Simulation summary

Within HSE, interstitial O near the interface of SiO2 on Si(110) (7.9 Å into the Si from interface 1, bonded to 2 Si at charge 0) (remark: one site in one model; shallow levels aren't counted) is found to have a stable charge across the gap of Si of 0.00 e.
Within PBEsol ΔSCF on r2SCAN+rVV10 geometries, a C atom (bonded to 3 H and C; one of 5 alike) of intact adsorbed Ta(OEt)5 on α-cristobalite SiO2 (101) with silanol number αOH = 4.9 nm⁻² (single silanols) (coverage 0.61 per nm²) (remark: its lab check passed, but had no case like this) is found to have a core-level C 1s binding energy (from the vacuum level of the adsorbate-free surface, calibrated to one measured line) of 289.99 eV.
an isolated Ca⁰–Ag⁰ atom pair (lowest electronic state found, spin-unrestricted) was studied in scalar-relativistic r2SCAN, where its net number of unpaired spins (0.6 Å apart) equals 3, its net number of unpaired spins (0.7 Å apart) equals 1, its net number of unpaired spins (0.8 Å apart) equals 1, its net number of unpaired spins (0.9 Å apart) equals 1, its net number of unpaired spins (1 Å apart) equals 1 and its net number of unpaired spins (1.1 Å apart) equals 1.
W(CH3C(CH2)(CH3)N)((CH3)3CN)(N(CH3)2)2 adsorbed on W(110) was studied in rev-vdW-DF2, where its shortest bond from adsorbate W to surface W equals 2.68 Å, its shortest bond from adsorbate C to surface W equals 2.29 Å, its shortest bond from adsorbate H to surface W equals 2.10 Å, its shortest bond from adsorbate N to surface W equals 1.98 Å, its C-H bond length within the adsorbate equals 1.15 Å and its longest C-C bond length within the adsorbate equals 1.55 Å.
Within LC-ωPBE-D3(BJ)/SMD//B3LYP-D4, the conversion of SiH2F(GeH3) and H2O2 to H2O and SiHF(OH)(GeH3) in an aqueous medium (undissociated molecules at 1 mol/L in pure water, no explicit solvent) (remark: checked against only a few measurements) is found to have a Gibbs energy of reaction at 25 °C of -440.0 kJ/mol.
Within LC-ωPBE-D3(BJ)/SMD//B3LYP-D4 with no outer waters, [Ge(OH)6]2- + C2H4O2 = [Ge(C2H3O2)(OH)5]2- + H2O (aqueous) (ligand, in any protonation state: acetate) (remark: not checked against measurements, and ωB97M-V/SMD's mean absolute error on binding constants is 8.1 log units) is found to have a log10 of the equilibrium constant at 25 °C of 6.9.
Within r2SCAN+rVV10//rev-vdW-DF2, the decomposition of chemisorbed or physisorbed SiH3Cl to surface-bound SiH3 and Cl on Co/Si-terminated CoSi(100) (remark: not checked against measurements; the slab's lower magnetic state isn't used) is found to have a reaction energy (each species adsorbed separately) of -0.15 eV.
Within r2SCAN with HSE06 band edges, interstitial Mn in Si2ON2 (space group Cmc21) (remark: a lower state may be missing; less sure for a partly filled d or f shell; an unsure finite-size correction; the host's gap may be too narrow) is found to have a transition level above valence band (+2/+1) of 3.50 eV and a transition level below conduction band (+2/+1) of 3.11 eV.
Within rev-vdW-DF2//r2SCAN+rVV10, the reaction NH3(g) → N(surface) + 3/2 H2(g) on N adsorbed on clean Cu(100), coverage 1.0 nm⁻² (1.01 nm² cell) (remark: r2SCAN+rVV10 missed its lab check) is found to have a mean reaction energy (from zero up to this coverage) of 1.33 eV.
The complex formed by substitutional lanthanum on the hafnium site and hydrogen at an interstitial site in ordered Hf0.5Zr0.5O2 (space group No. 7) (polar orthorhombic phase, Hf and Zr in alternate (001) planes, charge 0, C1 symmetry, atom: the defect's H, with 1 O, 1 Zr, 1 Hf and 1 La as neighbours) was studied in r²SCAN, where its single-atom (Einstein) wavenumber (stiffest axis, with all other atoms held) equals 3478 cm-1, its single-atom (Einstein) wavenumber (middle axis, with all other atoms held) equals 922 cm-1 and its single-atom (Einstein) wavenumber (softest axis, with all other atoms held) equals 666 cm-1.
Interstitial Al in hexagonal La2O3 (space group P-3m1) (with the pure elements as reservoirs) was studied in rev-vdW-DF2 with HSE06 band edges (remark: a lower state may be missing; not checked against measurements), where its formation energy with Fermi level in mid gap equals 0.14 eV and its most stable charge with Fermi level in mid gap equals 3 e.
the gas-phase dissociation TiCl2(OtBu)⁻ → TiCl(OtBu)⁻ + Cl was studied in ωB97M-V//ωB97X-D3(BJ) (remark: not checked against measurements), where its dissociation energy at 0 K equals 5.11 eV.